formula & system & theory & remark & result \\
\hline
amorphous Al2O3 with 7.2×10¹⁴ OH/cm² & acetone adsorbed, 1.11 nm² cell & r²SCAN+rVV10 & includes a surface proton's move; one patch of a glass that a learned potential made; the slab has a lower form & shortest adsorbate–surface O–Al distance (O of the adsorbate, Al of the surface) 1.95 Å; adsorbate net charge from Bader analysis -0.02 e \\
reaction Si2H3(g) + e⁻ → SiH2⁺(g) + SiH(g) + 2e⁻ & parent molecule: disilenyl radical & PBE0-D3(BJ)//ωB97X-D3(BJ) & not checked against measurements & minimum energy thermochemically required for the reaction at 0 K 11.61 eV \\
Se(SiMe3)2 adsorbed on α-cristobalite SiO2(101) with 4.9 single silanols per nm² & coverage 0.61 per nm², intact & r²SCAN+rVV10 & - & length of the shortest O-H···Se H-bond, measured from the surface H atom to the acceptor 2.29 Å; largest adsorption-induced change in Se-Si bond length 0.027 Å \\
gas-phase protolysis Ru(EtCp)(dmpd) + N2H4 → Ru(NH2NH)(EtCp) + Hdmpd & Hdmpd: 2,4-dimethyl-1,3-pentadiene, dmpd: 2,4-dimethylpentadienyl & transition-state theory with Eckart tunneling on PBE0-D3(BJ)//ωB97X-D3(BJ) & the same calculation in ωB97M-V missed its lab check on rates & log10 of the bimolecular rate constant in cm³/(molecule·s) at 100 °C (high-pressure limit) -27.9; log10 of the bimolecular rate constant in cm³/(molecule·s) at 200 °C (high-pressure limit) -23.6; log10 of the bimolecular rate constant in cm³/(molecule·s) at 300 °C (high-pressure limit) -21.8; log10 of the bimolecular rate constant in cm³/(molecule·s) at 400 °C (high-pressure limit) -20.7 \\
a-WO3 (4.1 OH/nm², model of W native oxide) vs. a-HfO2 (6.7 OH/nm²) & initial uptake of tetrakis(dimethylamido)hafnium after the inhibitor butanethiol (100 Pa; a layer with a one-molecule gap in each cell wherever it stays), precursor at 10 Pa & transition-state theory on HSE06-D3(BJ)//r²SCAN+rVV10 (no better than guessing on published processes) & r2SCAN+rVV10 missed its lab check on sticking probabilities; first steps on ideal surfaces, not a film's selectivity; one patch of a glass that a learned potential made; this approach missed its lab check on selectivity; uptake on HfO2 is rough; uptake on oxidised W is rough & lg of the uptake rate on surface-oxidised W relative to that on HfO2, at 150 °C 0.0; lg of the uptake rate on surface-oxidised W relative to that on HfO2, at 250 °C 0.2 \\
tetragonal SnO2 (P42/mnm) doped with 8.6×10²⁰ cm⁻³ F (1.56% of the O sites) & periodic array of neutral dopants, at the undoped r2SCAN lattice, no spin-orbit coupling & HSE06 on r²SCAN geometries & this method missed its lab check & shift of the absorption onset to higher energy on filling the rigid bands of the undoped host with as many electrons 1.295 eV; optical effective mass of the undoped host in the rigid-band approximation at the same electron concentration 0.361 m_e; unscreened intraband plasma energy ħω_p of the dopant-free host with the Fermi level rigidly shifted to the same electron density 1.81 eV \\
B substituting for one Sc atom at a depth of 0.2 Å in Al/Sc-terminated Al3Sc(111) & B relaxes off the site & rev-vdW-DF2 & this method missed its lab check on pure metals; metastable, as a structure with a displaced host atom lies lower & reaction energy of B-for-Sc substitution by BH3 gas, with 3/2 H2(g) and solid Sc as by-products 2.08 eV; E_seg (vs. equivalent site 4.9 Å deep, negative when this site is preferred) -0.64 eV \\
Hf(NMe2)4 adsorbed on bare θ-TaN(0001), ending in Ta & coverage 1.12 per nm², intact & r²SCAN+rVV10 & the surface is metastable, as it has a lower form; at best metastable, as a reacted form is lower in r2SCAN+rVV10 & shortest N-Ta bond length between adsorbate and surface 2.34 Å; largest adsorption-induced change in Hf-N bond length 0.131 Å; largest adsorption-induced change in C-N bond length 0.022 Å; largest adsorption-induced change in C-H bond length 0.019 Å \\